With r2SCAN, we obtain for the (010) surface of Mg3In2Se6 (C2/m) a surface energy per unit area of 0.35 J/m2. With PBEsol, we obtain for the (11-24) surface of CaAuP (P63/mmc) a surface energy per unit area of 0.83 J/m2. Calculations on the (010) surface of Sc5Rh4Si6 (Immm) with r2SCAN+rVV10 yield a surface energy per unit area of 1.96 J/m2. With r2SCAN+rVV10, we obtain for the (001) Hf<sub>2</sub>N<sub>2</sub>S surface (No. 71) a surface energy per unit area of 1.24 J/m2. Calculations on the (001) chalcopyrite BeSnAs<sub>2</sub> surface with r2SCAN+rVV10 yield a surface energy per unit area of 1.08 J/m2. With r2SCAN+rVV10, we obtain for the (210) ordered Ga<sub>0.5</sub>Al<sub>0.5</sub>P surface (No. 115) a surface energy per unit area of 1.37 J/m2. Calculations on a (101)-oriented surface of copper beryllium gallium sulfide CuBe<sub>2</sub>GaS<sub>4</sub> (No. 82) with r2SCAN yield a surface energy per unit area of 0.92 J/m2. With r2SCAN, we obtain for a (111)-oriented surface of CrAl<sub>7</sub> intermetallic (No. 225) a surface energy per unit area of 1.00 J/m2. With r2SCAN, we obtain for a (02-21)-oriented surface of Na<sub>2</sub>Sr<sub>2</sub>Ag<sub>15</sub> intermetallic (No. 166) a surface energy per unit area of 0.78 J/m2. With r2SCAN+rVV10, we obtain for the (103) Ag<sub>2</sub>HgSiSe<sub>4</sub> surface (No. 121) a surface energy per unit area of 0.43 J/m2. With r2SCAN, we obtain for a (10-12)-oriented surface of lanthanum magnesium phosphide LaMg<sub>2</sub>P<sub>2</sub> (No. 164) a surface energy per unit area of 0.80 J/m2. With r2SCAN, we obtain for a (101)-oriented surface of Sr-hardystonite (Sr<sub>2</sub>ZnSi<sub>2</sub>O<sub>7</sub>) a surface energy per unit area of 0.98 J/m2.